Calculated properties

Q: What does MS0 give for BeMgGe2P4 (I-4, tetragonal) (-1% biaxial strain in the (110) plane)?
A: The calculated smallest direct gap is 1.726 eV.

Task: estimate the DFT-LDA result for RuIr4 (R-3m).
Answer: volume 13.8 Å³ per atom